## CsNaO3Ti (Cmcm, No. 63), V_Na
r2SCAN with HSE06 band edges results
remark: further charges may be stable
emission FWHM at 300 K for electron capture in charge state 0: 0.78 eV